Simulation summary

formula  symmetry  theory  lattice constant a [Å]  lattice constant b [Å]  lattice constant c [Å]
Ti$_2$Se$_3$  P2$_1$/m, #11  r2SCAN  6.496  3.608  9.085